crystal & case & theory & remark & result \\
\hline
porous organosilicate glass (SiCOH) with two methyl groups to three Si (modelled as Si27C18O45H54) & reaction Si-O + H2 → Si-H + H-O of one molecule with one Si-O bond, at one 1.62 Å bond picked for a low transition state, with the attacked Si bonded to 3 O and 1 C, and the leaving O to 2 Si at an angle of 136° to the bond, with the molecule beside it, before it reacts & r2SCAN+rVV10 & the glass is a bond-switching model & attacked-Si Bader charge 3.15 e; Bader charge q(O) of the leaving atom -1.64 e; Bader charge q of the attacking H from the incoming molecule -0.02 e; net Bader charge on the transferring H 0.02 e \\
amorphous H12Si108 (a-Si:H, 10 at.% H) & reaction Si-H + H2O → Si-OH + H2 of one molecule with one Si-H bond, at one 1.49 Å bond picked as typical, with the attacked Si bonded to H at 1.49, H at 1.49, Si at 2.34 and Si at 2.36 Å, and the leaving H to 1 Si, in the product & r2SCAN+rVV10 & a learned potential made the glass & attacked-Si Bader charge 1.56 e; Bader charge on the O atom of the molecule -1.47 e \\